[r2SCAN on r2SCAN+rVV10 geometries] bare r-TiO2(110) (rutile phase), C atom (in C2H6In; bonded to 3 H and In; one of 2 alike) of the adsorbed product of the step InMe3 → InMe2* + Me*, coverage 0.87 per nm² (remark: the product may have lower forms): Bader charge of C (ground state) = -0.35 e, Bader charge of C (with the core hole, counting its charge) = -1.19 e, adsorbate's gain of Bader electrons with the core hole (which overstates the charge transfer) = 0.20, range of the initial-state C 1s shifts over the like atoms (highest less lowest) = 0.22 eV
[HSE] zinc-blende GaP (F-43m, No. 216), Ni interstitial (Ni_i), in the lowest form on its migration path (remark: not checked against measurements): lowest principal value of the elastic dipole (positive if it expands the crystal) (charge 0) = 2.6 eV, middle principal value of the elastic dipole (positive if it expands the crystal) (charge 0) = 2.6 eV, highest principal value of the elastic dipole (positive if it expands the crystal) (charge 0) = 4.4 eV
[r2SCAN-D4//ωB97X-D3(BJ)] gas-phase ligand-exchange reaction (C5H5)Mo(CO)2(C3H5) + SiH(CH3)3 → (C5H5)Mo(CO)2H + Si(CH2CHCH2)(CH3)3 (remark: not checked against measurements): reaction enthalpy at 298 K = 144.8 kJ/mol
[BEEF-vdW on rescaled rev-vdW-DF2 geometries] Si out-diffusion at the N-terminated ε-TaN(10-11) surface, 1.2 Si atoms/nm², from its most stable site 2.15 to 4.3 Å deep to that on the surface (remark: not checked against measurements; a host atom moved far off its site; metastable, as a structure with a displaced host atom lies over 1 eV lower; the saddle leads to a state with a displaced host atom; not the effective barrier, as the route passes a lower minimum that would trap the atom): energy of the saddle point relative to the starting site (without zero-point energy) = 0.46 eV
[r2SCAN on HSE06 geometries] zinc-blende BN, defect pair of a H interstitial and Si substituting for B (H_i–Si_B), charge +1, spin 1/2, about C3v symmetry, nucleus: H with 3 B at 1.60 Å, 1 Si at 1.63 Å and 3 N at 1.79 Å, part of the defect and with the most spin (remark: this charge is never the stable one): isotropic ¹H hyperfine coupling a = 1227 MHz, axial ¹H hyperfine coupling b (A∥ = a + 2b) = 11.6 MHz, net spin on the atom (in its Voronoi cell) = 0.465 electrons
[HSE] vacant N site near the junction of Si3N4 with the (111) surface of Si, 2.4 Å into the amorphous Si3N4 from interface 1, at a site bonded to 3 Si (remark: one site in one model; one charge is only metastable; the defect moves or rebonds away from this site; this method missed its lab check; includes rebonding): mass-weighted displacement ΔQ between the charge states (+1/-1) = 11.1 amu^½ Å
[r²SCAN] diffusion of the Sc self-interstitial along the coincidence interface of Al3Sc(111) with N-terminated wurtzite AlN(000-1), matched at 4:13 surface cells, rotated by 13.9°, AlN strained by 3.2% and 3.2% (remark: this method missed its lab check; an idealized interface; the defect's lowest form includes an antisite, and might come apart; a path might leave an antisite behind; may depend on the cell's width): migration barrier (along [10-1]) = 2.74 eV, migration barrier (along [-12-1]) = 2.74 eV, migration barrier in the easiest direction minus the bulk's = 1.94 eV, migration barrier in the easiest direction minus the bulk's, plus the segregation energy = -2.17 eV
[RPBE on r2SCAN geometries] RuTi (Pm-3m, No. 221), Ca diffusion by exchange with a vacancy, starting from Ca on Ru's site and a vacancy of Ru, whose lowest pair has Ca moved to Ti's site (remark: not checked against measurements; a structure wasn't relaxed in its final electronic state; may not be converged with the cell's size; the host rearranges differently round the pair and the lone vacancy): solute-vacancy binding energy (positive if they attract) = 0.29 eV
[HSE06 on r2SCAN geometries] Ga-Zn-O in the amorphous phase (Ga:Zn at. ratio 2:1), O atom (bonded to 2 Ga and 2 Zn; 3.29 Å from the defect) at an O vacancy holding two H (charge +2; as one H on metal and a hydroxyl; the missing O was bonded to 2 Ga and 2 Zn; nearest metals Ga at 1.7 Å, Ga at 2.3 Å, Zn at 2.4 Å, Zn at 2.5 Å and Ga at 3.5 Å) (remark: such values missed their lab check; a learned potential made the glass): quadrupole coupling C_Q of ¹⁷O = -2.49 MHz
[HSE] N on O's site near the interface of amorphous Al2O3 on amorphous In3GaZn2O8, 2.4 Å into the amorphous In3GaZn2O8 from interface 1, at a site bonded to 2 Ga + 1 Zn, Fermi level at the VBM of amorphous In3GaZn2O8, against N2 molecules and O2 molecules (remark: one site in one model; includes a wider rearrangement of the stack; not converged with the cell's size; its depth differs with its charge; not checked against measurements): formation energy (charge +5) = -4.78 eV
[GGA-PBEsol] Si(001)-2×1 surface without adsorbates, band of the antisymmetric Si-C stretch of C bonded to four Si (mixed with the bend of SiH bonded to C and two Si; skeletal bend at C bonded to four Si; one mode per cell) at the reacting site after the step SiH2Cl2(g) → SiHCl2* + H* (at the two atoms of one dimer (bare Si and bare C)), 2.4 nm² cell (remark: the product may have lower forms; less sure, as it couples to atoms that were held): harmonic wavenumber = 618 cm-1
[RPBE//r2SCAN+rVV10] fluorinated bixbyite Y2O3(111) surface with 3.1 bridging F/nm², etch step *YF + HCl(g) → *YF-Cl + H (on 1 O), where Cl is shared with Y and Y (HCl splitting its H-Cl bond), at a site with one Y that starts bonded to O at 2.21, O at 2.27, O at 2.30, O at 2.32, O at 2.34 and F at 2.40 Å, 1.94 nm² cell (remark: not checked against measurements): reaction energy (from the separated reactants to the product) = -1.14 eV
[r2SCAN molecular dynamics] N-modified Cu(110) (5.6 N nm⁻² added to the bare surface), recoil ejection of N from the surface, kick along the outward normal to the N atom, which has 4 N-Cu bonds to the surface and is outermost, 0.72 nm² cell at 0 K (remark: this method missed its lab check on differences between elements' cohesive energies; from the kinematics of one elastic head-on hit from behind, so not a sputtering threshold): minimum He ion energy to give the threshold recoil = 8.09 eV, minimum Ne ion energy to give the threshold recoil = 5.79 eV, minimum Ar ion energy to give the threshold recoil = 7.28 eV, minimum Kr ion energy to give the threshold recoil = 11.4 eV, minimum Xe ion energy to give the threshold recoil = 16.1 eV, minimum electron energy to give the threshold recoil = 34.6 keV
[RPBE//r2SCAN+rVV10] α-cristobalite SiO2(101) with 4.9 single silanols per nm², reaction O-Mg(C5H5)* + O3 → O-Mg(C5H5O3)* (oxidant's insertion; following O-H* + MgCp2 → O-Mg(C5H5)* + CpH; the grafted Mg is bonded to one O and one OH of the surface), 1.63 nm² cell (remark: not checked against measurements; other bonds change too): reaction energy (from the separated reactants to the product) = -2.22 eV
[r2SCAN ΔSCF on r2SCAN+rVV10 geometries] hydroxylated monoclinic HfO2(-111), with 2.3 terminal OH and 2.3 bridging OH per nm², W atom (in C5O5W; bonded to 5 C, and to O of the surface) of the adsorbed product of the step W(CO)6 → W(CO)5* + CO, coverage 0.76 per nm² (remark: its lab check passed, but had no case like this; its calibration, in a metal, may not carry over; the product may have lower forms; less sure for a transition metal in a compound): core-level W 4f7/2 binding energy (from the vacuum level of the adsorbate-free surface, calibrated to one measured line) = 36.79 eV
[ωB97X-D3(BJ)] transition state for the insertion reaction SiCl(CH3)3 + SiHCl → CH3SiHClSiCl(CH3)CH3 in the gas phase, singlet path: magnitude of the imaginary frequency = 318 cm-1, total Hirshfeld charge on the first reactant's atoms = 0.04 e
[transition-state theory on RPBE with r2SCAN+rVV10's prefactor] a single Au adatom on Al(110) (remark: the same calculation in r2SCAN+rVV10 missed its lab check on barriers): rate per path of hopping in the second easiest direction (25 °C) = 0.36 s⁻¹, rate per path of hopping in the second easiest direction (100 °C) = 140 s⁻¹, rate per path of hopping in the second easiest direction (250 °C) = 120000 s⁻¹, rate per path of hopping in the second easiest direction (400 °C) = 5.2e+06 s⁻¹
[harmonic transition-state theory on RPBE//rev-vdW-DF2] the reaction H2O* → OH* + H* on Mo(110) precovered with 1.7 PhEt per nm², 1.75 nm² cell, PhEt: ethylbenzene (remark: the search may have missed a lower arrangement of the layer): log10 of the forward rate constant in s⁻¹ (200 °C) = 6.3, log10 of the forward rate constant in s⁻¹ (300 °C) = 7.4, log10 of the forward rate constant in s⁻¹ (400 °C) = 8.2, log10 of the backward rate constant in s⁻¹ (300 °C, per site at unit coverages) = -1.5
[PBE0-D3(BJ) on r2SCAN+rVV10 geometries] amorphous Nb2O5, reaction Nb-O + HF → Nb-F + H-O of one molecule with one Nb-O bond, at one 1.83 Å bond picked as typical, with the attacked Nb bonded to 5 O, and the leaving O to 2 Nb at an angle of 136° to the bond (remark: barely checked against measurements; a learned potential made the glass; other bonds change too; probably about 0.2 eV too low, to judge by coupled cluster on molecules; the search is unsure in glasses with a metal; the attacked bond doesn't fully break; a higher saddle may lie on the way): transition-state energy (relative to the free gas and the empty glass) = 0.81 eV, activation barrier (from the molecule's lowest state beside the bond) = 1.25 eV
[rev-vdW-DF2] bond-breaking step that turns adsorbed SiF3I into adsorbed SiF2I plus fluorine adatom on Co/Si-terminated CoSi2(110) (remark: this method missed its lab check; the path may rise further; only an estimate, as no saddle converged): activation barrier from the adsorbed reactant = 0.29 eV, energy of the transition state relative to the gas-phase reactant = -0.21 eV
[ωB97M-V/SMD//B3LYP-D4] the first transition state in the aqueous cleavage of the Al-N bond of AlCl2(H2O)-NH2 (a cluster model of AlN) by HF, 3 further explicit waters, etchant at 1 mol/L, a path on which the metal first binds the new group; at this point: Al-F forms: Al-N Wiberg bond order (bond to the leaving group) = 0.40, intrinsic atomic orbital charge on the central Al = 1.21 e, intrinsic atomic orbital charge on the leaving N = -0.82 e, Al-F Wiberg bond order (forming bond) = 0.10
[DFT-LDA] perovskite-type BaZrO3 in which 1 Ba are replaced by Bi and 1 Ba by K, per 8 formula units, lowest arrangement found, stress-free, space group Pm, pseudocubic axes a ≤ b ≤ c (remark: not checked against measurements): lattice constant a = 4.118 Å, lattice constant b = 4.146 Å, lattice constant c = 4.158 Å, volume per formula unit = 70.97 Å³, mean bond angle at the anions that join octahedra = 169.5 degrees, largest deviation of a cell angle from 90° = 0.3 degrees
[GGA-PBEsol] MgO (Fm-3m), Fe migration by the interstitial mechanism, path: the lowest for long-range travel, charge +2 (remark: not checked against measurements): migration barrier = 0.30 eV
[GGA-PBEsol] WSi2 (C11b), (112)[1-10] symmetric tilt GB, Mo on Si site, one solute atom per 0.82 nm² (remark: not checked against measurements; the solute relaxes over 1 Å off that site): segregation energy from a substitutional site in bulk WSi2 (negative if bound) (most stable site) = -2.82 eV